First-principles data

| Compound | Space group | Case | measured | Theory | Remark | Calculated band gap [eV] |
|---|---|---|---|---|---|---|
| Sn2Ni5 | P4/mmm, no. 123 | same cell size and shape as Pt5Sn2 | - | mBEEF | doubtful: the cell isn't fully relaxed | 0.00 |
| Ti10ON | P-1, no. 2 | ε_[001] = -1%, uniaxial | - | LDA | - | 0.00 |
| In3AlN3As | Pm, no. 6 | - | - | rev-vdW-DF2 | - | 0.00 |
| La2Zn3Cd5 | C2 | - | - | PBEsol | - | 0.00 |
| ZrRh | Cmmm | - | ZrRh (phase not stated): band gap = 0 eV (a metal, no gap) | LAK | - | 0.00 |
| CO14 | R-3m, no. 166 | - | - | r2SCAN-L | - | 4.38 |
| C10H8I2N2Ni | C2/c, no. 15 | - | - | PBEsol | - | 1.06 |
| Al4NbC5 | I4/m | on the lattice of Hf4NbC5 | - | r2SCAN+SOC | - | 0.00 |
| C2H18CdN2O12S2 | P-1 | at 1 GPa | - | GW (G₀W₀@r2SCAN) | - | 8.04 |
| TiPb2O4 | I4/mmm, no. 139 | under an applied pressure of 6 GPa | - | RS-DDH | - | 2.21 |
| Zn2TlKP2 | P-3m1, no. 164 | - | - | r2SCAN-L | - | 0.70 |
| Nb3Se4 | P63/m, no. 176 | - | band gap = 0 eV (Nb3Te4 type, a metal, no gap) | HSE06 | - | 0.00 |
| SbGaO3 | Pnma, no. 62 | - | - | LDA | - | 1.98 |
| h-boron nitride | - | ε_[1-100] = +0.5%, uniaxial | unstrained BN (hexagonal (α-BN), P63/mmc): band gap = 6.0 eV (approximate) | SCAN | - | 4.00 |
| VTaS4 | Pnc2 | - | - | PBEsol | - | 0.00 |
| Mo3ReS6Te2 | Imm2 | -0.75% biaxial strain in the (010) plane | - | rev-vdW-DF2 | - | 0.00 |
| VS2 | R3m | at 0.5 GPa | - | LDA | - | 0.00 |
| manganese sesquioxide (Mn2O3) | R-3, no. 148 | biaxially strained by -3% in the (0001) plane | unstrained Mn2O3 (ζ, perovskite, P-1): band gap = 0.45 eV (direct) | HSE06 | - | 0.53 |
| GaMnCu2 | Fm-3m, no. 225 | two-up, two-down spin sequence | - | LDA | - | 0.00 |
| La6GeTe3S2 | C2/m, no. 12 | ε_[010] = +1.2%, uniaxial | - | r2SCAN | - | 0.00 |
| Zr3Se | Cmcm, no. 63 | ε_[010] = +1.5%, uniaxial | - | HSE06 | - | 0.00 |
| InCd3 | Pm-3m, no. 221 | under biaxial strain of +2.4% in the (001) plane, other dimensions fixed | - | WC | - | 0.00 |
| C5H16N2O10P2 | P-1, no. 2 | under an applied pressure of 2 GPa | - | HSE06+D3(BJ) | - | 5.65 |
| Li2RbBrCl2 | Immm, no. 71 | ε_[010] = +1.6%, uniaxial | - | N12-SX | - | 6.08 |
| Sc4GaC2Bi | P-6m2, no. 187 | same cell size and shape as Sc4GaC2Sb | - | LDA | - | 0.00 |
| Zn3Hg2S5 | R3m, no. 160 | ε_[1-100] = -2%, uniaxial | - | r2SCAN | - | 0.89 |
| V2Pt3 | Immm | at 3 GPa | - | BEEF-vdW | - | 0.00 |
| SiGeS4 | I-4, no. 82 | biaxially strained by -1% in the (100) plane | - | HSE12s | - | 3.76 |
| Ag4Sn3Se8 | R-3m | -2.4% biaxial strain in the (11-20) plane, other dimensions held | - | r2SCAN | - | 0.00 |
| Cd8RhU2 | P4/mmm, no. 123 | - | - | HSE06 | - | 0.00 |
| HfPt2S3Se3 | Cm | on the lattice of TiPt2S3Se3 | - | SOGGA | - | 0.00 |
| Zn2Hg4SnCdTe8 | Cm, no. 8 | - | - | HSE06 | - | 0.62 |